[r2SCAN meta-GGA] beta-Si3N4, V_Si defect, charge -2, on the N site with 3 Si at 1.73 Å, atom: N with 1 N at 1.52 Å and 2 Si at 1.72 to 1.77 Å, part of the defect: ground-state Bader charge of N = -1.50 e
[r2SCAN meta-GGA] 4H-SiC, N_C-O_C, 4H polytype, charge +1, on the C site with 4 Si at 1.89 Å, atom: N with 3 Si at 1.81 to 1.82 Å, part of the defect: ground-state Bader charge of N = -2.25 e
[r2SCAN meta-GGA] BN (F-43m), Si on B's site, charge -1, atom: N with 3 B at 1.51 to 1.57 Å and 1 Si at 1.69 Å, 1.7 Å from the defect: ground-state Bader charge of N = -2.30 e, Bader charge difference Δq of N (defective minus pristine crystal) = -0.11 e
[r2SCAN on r2SCAN+rVV10 geometries] bare W(110) surface, N atom (bonded to 4 W of the surface) of reacted NO (split into N (on W) and O (on W)), at a coverage of 0.88/nm² (remark: other products may be lower): ground-state Bader charge of N = -1.33 e, Bader charge of N with the core hole (hole charge included) = -1.20 e, Bader electron gain ΔN of the adsorbate in response to core ionization (overestimates the transferred charge) = 0.87
[r2SCAN on r2SCAN+rVV10 geometries] bare Mo(110) surface, N atom (in C2H6N; bonded to 2 C, and to 2 Mo of the surface) of the adsorbed product of the step Ta(NMe2)5 → Ta(NMe2)4* + NMe2*, at a coverage of 0.89/nm² (remark: the product may have lower forms): ground-state Bader charge of N = -1.24 e, Bader charge of N with the core hole (hole charge included) = -1.20 e, Bader electron gain ΔN of the adsorbate in response to core ionization (overestimates the transferred charge) = 0.62
[r2SCAN meta-GGA] amorphous Al2O3 capacitor with TaN(001) electrodes, N atom (bonded to 1 Al at 1.76 Å and 4 Ta at 2.13 to 2.33 Å; 0.7 Å outside the electrode's outer plane) in a stack (remark: one small model of the interface; the stack has a lower, rebuilt form): ground-state Bader charge of N = -1.93 e
[r2SCAN on r2SCAN+rVV10 geometries] clean C54-TiSi2(001), N atom (bonded to H and 2 Si) of intact adsorbed SiMe3(NHSiMe3), at a coverage of 0.64/nm² (remark: the thin slab distorts; the surface is metastable, as it has a lower form; a bond of the surface opens): ground-state Bader charge of N = -1.97 e
[r2SCAN on r2SCAN+rVV10 geometries] pristine RuAl (110) facet, N atom (in C11H22HfN3; bonded to 2 C and Hf, and to Ru of the surface) of reacted HfCp(NMe2)3 (split into C11H22HfN3 (on Al and Ru) and H (on Ru)), at a coverage of 1.00/nm² (remark: other products may be lower): ground-state Bader charge of N = -1.22 e, Bader charge of N with the core hole (hole charge included) = -1.19 e, Bader electron gain ΔN of the adsorbate in response to core ionization (overestimates the transferred charge) = 0.63
[r2SCAN on r2SCAN+rVV10 geometries] α-cristobalite SiO2(101) with 4.9 Q³ silanols/nm², N atom (in Cl3H3MoN2; bonded to 2 H and N; donating an H bond to O) of the adsorbed product of the step O-MoCl4* + N2H4 → O-MoCl3(NHNH2)* + HCl (earlier: MoCl5 binds at O-H and loses Cl as HCl), at a coverage of 0.61/nm² (remark: the product may have lower forms): ground-state Bader charge of N = -0.74 e, Bader charge of N with the core hole (hole charge included) = -0.94 e, ground-state spin moment on the nitrogen atom = -0.12 Bohr magnetons, spin moment on the nitrogen atom in the core-hole final state = 0.00 Bohr magnetons, Bader electron gain ΔN of the adsorbate in response to core ionization (overestimates the transferred charge) = 0.16
[r2SCAN on r2SCAN+rVV10 geometries] (2×2)-O/Ru(0001) (0.25 ML, hcp hollow), N atom (bonded to 2 N, and to 2 Ru of the surface) of intact adsorbed benzotriazole, at a coverage of 0.99/nm²: ground-state Bader charge of N = -0.24 e, Bader charge of N with the core hole (hole charge included) = -0.50 e, Bader electron gain ΔN of the adsorbate in response to core ionization (overestimates the transferred charge) = 0.98
[r2SCAN meta-GGA] TiN(001)–amorphous HfO2–TiN(001) junction with O added at an areal density of 5.2 nm⁻², N atom (bonded to 1 N at 1.34 Å and 3 Ti at 1.94 to 2.01 Å; 2.6 Å from the defect's centre; 0.3 Å into the electrode from the electrode's outer plane) at interstitial F (2.3 Å into the electrode from the electrode's outer plane) in a stack (remark: one small model of the interface; the stack has a lower, rebuilt form; includes a wider rearrangement of the stack; atoms move off their sites; a lower structure may be missing): ground-state Bader charge of N = -0.94 e
[r2SCAN on r2SCAN+rVV10 geometries] amorphous HfO2 with 6.7 OH per nm², N atom (in C8H25N4Zr; bonded to H, 2 C and Zr; donating an H bond to O) of reacted Zr(NMe2)4 (turned into C8H25N4Zr (with H from the slab, on Hf and O)), coverage 0.84 per nm² (remark: one small patch, and a learned potential made the glass; other products may be lower): ground-state Bader charge of N = -1.25 e, Bader charge of N with the core hole (hole charge included) = -1.22 e, Bader electron gain ΔN of the adsorbate in response to core ionization (overestimates the transferred charge) = 0.13
[r2SCAN on r2SCAN+rVV10 geometries] amorphous Si2N2O with 1.7 NH2, 3.4 OH and 3.4 NH per nm², surface N atom (bonded to 3 Si; 2.8 Å below the surface's top heavy atom; one of 6 alike) (remark: one small patch, and a learned potential made the glass; the surface is metastable, as it has a lower form): ground-state Bader charge of N = -2.30 e, Bader charge of N with the core hole (hole charge included) = -1.71 e, range of initial-state N 1s core-level shifts among like atoms (max − min) = 0.51 eV
[r2SCAN on r2SCAN+rVV10 geometries] (2×2) phase of fcc-site O on Ir(111) at 1/4 ML coverage, N atom (bonded to 2 C and Zr; one of 2 alike) of intact adsorbed Zr(NMe2)4, at a coverage of 0.98/nm²: ground-state Bader charge of N = -1.29 e, Bader charge of N with the core hole (hole charge included) = -1.20 e, Bader electron gain ΔN of the adsorbate in response to core ionization (overestimates the transferred charge) = 0.57, range of initial-state N 1s core-level shifts among like atoms (max − min) = 0.07 eV
[r2SCAN on r2SCAN+rVV10 geometries] bare Co(0001) surface, N atom (in C6H18N3Si; bonded to 2 C and Si) of reacted SiH(NMe2)3 (split into C6H18N3Si (on Co) and H (on Co)), at a coverage of 1.19/nm² (remark: other products may be lower): ground-state Bader charge of N = -1.53 e
[r2SCAN on r2SCAN+rVV10 geometries] bare, unpassivated (101) surface of the anatase polymorph of TiO2, N atom (in C6H18HfN3; bonded to 2 C and Hf) of the adsorbed product of the step Hf(NMe2)4 → Hf(NMe2)3* + NMe2*, at a coverage of 0.86/nm² (remark: the product may have lower forms): ground-state Bader charge of N = -1.31 e, Bader charge of N with the core hole (hole charge included) = -1.21 e, Bader electron gain ΔN of the adsorbate in response to core ionization (overestimates the transferred charge) = 0.30
[r2SCAN on r2SCAN+rVV10 geometries] gaseous ethylenediamine, N atom (bonded to 2 H and C; N-C 1.46 Å), free molecule: ground-state Bader charge of N = -1.19 e, Bader charge of N with the core hole (hole charge included) = -1.20 e
[r2SCAN meta-GGA] hexagonal La2O3 (P-3m1), N on O's site next to interstitial H, charge 0, on the O site with 6 La at 2.73 Å, atom: N with 1 H at 1.02 Å, 6 La at 2.68 to 2.88 Å and 6 O at 3.11 to 3.18 Å, part of the defect: ground-state Bader charge of N = -1.59 e
[r2SCAN on r2SCAN+rVV10 geometries] Si(100)-(2×1), with one NH2 and one H on each dimer, and every NH2 on the same side of the row, surface N atom (bonded to 3 H and Si; donating an H bond to Cl, donating an H bond to N; 0.1 Å below the adsorbate-free surface's top heavy atom) beside reacted Cl2 (split into Cl (on Si) and Cl (with no bond to the surface)), coverage 0.85 per nm² (remark: other products may be lower): ground-state Bader charge of N = -1.51 e, Bader charge of N with the core hole (hole charge included) = -1.50 e
[r2SCAN on r2SCAN+rVV10 geometries] bare MgO(100), N atom (in H9NSi3; bonded to 3 Si, and to Mg of the surface) of reacted trisilylamine (rearranged), coverage 0.71 per nm² (remark: other products may be lower): ground-state Bader charge of N = -2.30 e, Bader charge of N with the core hole (hole charge included) = -1.73 e, Bader electron gain ΔN of the adsorbate in response to core ionization (overestimates the transferred charge) = 0.17
[r2SCAN meta-GGA] a-HfO2 and a-SiO2 between two TiN(001) electrodes (+1.7 O/nm²), N atom (bonded to 1 Ti at 1.91 Å and 2 Hf at 1.96 to 2.07 Å; 0.1 Å from the defect's centre; 2.0 Å into the amorphous HfO2 from the electrode's outer plane) at an O vacancy (2.1 Å into the amorphous HfO2 from the electrode's outer plane) in a stack (remark: one small model of the interface; includes a wider rearrangement of the stack; atoms move off their sites): ground-state Bader charge of N = -1.62 e, electron gain Δn at the core-hole site (bands within ~1 eV of EF) = -0.01
[r2SCAN meta-GGA] 2H-MoS2 (No. 194), N_S-H_i, 2H polytype, at the measured lattice, charge 0, atom: N with 1 H at 1.02 Å and 3 Mo at 2.09 Å, part of the defect: ground-state Bader charge of N = -1.30 e
[r2SCAN meta-GGA] monoclinic-phase HfO2(001) capacitor with TaN(001) electrodes, N atom (bonded to 5 Ta at 2.17 to 2.38 Å; in the electrode's outer plane) in a stack (remark: one small model of the interface; the stack has a lower, rebuilt form): ground-state Bader charge of N = -1.72 e
[r2SCAN on r2SCAN+rVV10 geometries] pristine TiN (100) facet, N atom (bonded to 2 C, and to Ti of the surface) of intact adsorbed imidazole, at a coverage of 0.86/nm² (remark: the hole is probably overscreened in this small cell): Bader charge of N with the core hole (hole charge included) = -1.24 e, Bader electron gain ΔN of the adsorbate in response to core ionization (overestimates the transferred charge) = 0.90
[r2SCAN meta-GGA] wurtzite GaN, F_i defect, charge -1, atom: N with 4 Ga at 1.91 to 2.00 Å and 1 F at 2.43 Å, 2.4 Å from the defect: ground-state Bader charge of N = -1.62 e, Bader charge difference Δq of N (defective minus pristine crystal) = -0.01 e
[r2SCAN on r2SCAN+rVV10 geometries] amorphous InGaZnO4 surface with OH at an areal density of 6.9 nm⁻², N atom (in C10H31N5Ta; bonded to 2 C and Ta, and to Ga of the surface) of reacted Ta(NMe2)5 (turned into C10H31N5Ta (with H from the slab, on Ga and O)), at a coverage of 0.86/nm² (remark: one small patch, and a learned potential made the glass; the surface is metastable, as it has a lower form; other products may be lower): ground-state Bader charge of N = -1.26 e, Bader charge of N with the core hole (hole charge included) = -1.19 e, Bader electron gain ΔN of the adsorbate in response to core ionization (overestimates the transferred charge) = 0.23
[r2SCAN meta-GGA] an extra N atom in amorphous WSi2, in one cell, at the most stable site, with nearby atoms Si 1.87, Si 1.87, Si 1.92, W 2.16, W 2.17 Å away (remark: a learned potential made the glass): Bader charge on N = -2.12 e, estimated partial volume per N atom = 6.2 Å3, maximum host-atom displacement (Si atom) = 0.30 Å
[r2SCAN on r2SCAN+rVV10 geometries] NH2/H-terminated AlN(10-10) (one NH2 on each top-layer Al, one H on each top-layer N), surface N atom (bonded to H and Al, and to Hf of the adsorbate; accepting an H bond from N, donating an H bond to N; level with the adsorbate-free surface's top heavy atom) beside the adsorbed product of the step N-H* + HfCl4 → N-HfCl3* + HCl, at a coverage of 1.08/nm² (remark: the product may have lower forms): ground-state Bader charge of N = -1.73 e, Bader charge of N with the core hole (hole charge included) = -1.43 e
[r2SCAN meta-GGA] orthorhombic-phase Hf0.5Zr0.5O2 with TiN(111) top and bottom electrodes, N atom (bonded to 6 Ti at 2.13 to 2.18 Å; 3.5 Å into the electrode from the electrode's outer plane that the polarization points towards) in a stack (remark: one small model of the interface; the stack's own moments are left out): ground-state Bader charge of N = -1.81 e
[r2SCAN on r2SCAN+rVV10 geometries] bare NiSi(010), in the setting Pnma, whose b is the shortest axis, N atom (bonded to 2 C and Si) of intact adsorbed SiH2(NMe2)2, coverage 0.89 per nm² (remark: the thin slab distorts; the surface is metastable, as it has a lower form): ground-state Bader charge of N = -1.58 e
[r2SCAN on r2SCAN+rVV10 geometries] bare α-Al2O3(0001), N atom (in C6H18N3Zr; bonded to 2 C and Zr) of reacted ZrCp(NMe2)3 (split into C6H18N3Zr (on Al and O) and C5H5 (on Al)), coverage 0.73 per nm² (remark: other products may be lower): ground-state Bader charge of N = -1.28 e, Bader charge of N with the core hole (hole charge included) = -1.19 e, Bader electron gain ΔN of the adsorbate in response to core ionization (overestimates the transferred charge) = 0.20
[r2SCAN on r2SCAN+rVV10 geometries] bare Cu(111) surface, N atom (bonded to 2 C, and to Cu of the surface) of intact adsorbed imidazole, at a coverage of 1.14/nm²: ground-state Bader charge of N = -1.30 e